Computed values

Compound & Space group & Method & Result \\
\hline
tetragonal ThOsSi3 & I4mm & DFT (r2SCAN) & elastic stiffness constant C11 257 GPa; elastic stiffness constant C12 69.7 GPa; elastic stiffness constant C13 92.8 GPa; elastic stiffness constant C33 249 GPa; elastic stiffness constant C44 65.2 GPa; elastic stiffness constant C66 77.3 GPa \\
orthorhombic Ta2As & Pnnm & DFT (r2SCAN) & elastic stiffness constant C44 133 GPa; elastic stiffness constant C55 110 GPa; elastic stiffness constant C66 84.5 GPa \\